Computed values

formula & space group & case & functional & remark & result \\
\hline
AlN & - & manganese atom occupying an aluminum lattice site, charge -1, spin 5/2, about C3v symmetry, nucleus: N with 3 Al at 1.84 to 1.85 Å and 1 Mn at 2.08 Å, 2.08 Å from the atom with the most spin & PBEsol on HSE06 geometries & - & ¹⁴N isotropic hyperfine coupling constant 0.98 MHz; axial part b of the ¹⁴N hyperfine interaction (A∥ = a$_{iso}$ + 2b) 0.28 MHz; ¹⁴N nuclear quadrupole coupling constant 0.13 MHz; Voronoi spin population of the atom 0.098 electrons \\
wurtzite GaN & P63mc & Sr on Ga's site, charge +1, spin 1, about Cs symmetry, nucleus: N with 4 Ga at 1.92 to 1.96 Å, 2.84 Å from the atom with the most spin, mean of 2 alike & r²SCAN on HSE06 geometries & in a test radical the isotropic part was over 25% off the all-electron value & ¹⁴N isotropic hyperfine coupling constant 2.70 MHz; axial part b of the ¹⁴N hyperfine interaction (A∥ = a$_{iso}$ + 2b) 1.84 MHz \\
hexagonal BN & - & beryllium atom occupying a boron lattice site next to a nitrogen antisite on the boron site, at the measured lattice, charge 0, spin 1/2, about Cs symmetry, nucleus: N with 1 N at 1.40 Å and 2 B at 1.46 to 1.51 Å, 1.4 Å from the atom with the most spin & DD-PBE0 on HSE06 geometries & - & ¹⁴N isotropic hyperfine coupling constant -0.41 MHz; axial part b of the ¹⁴N hyperfine interaction (A∥ = a$_{iso}$ + 2b) 4.91 MHz; ¹⁴N nuclear quadrupole coupling constant 5.66 MHz; Voronoi spin population of the atom 0.075 electrons \\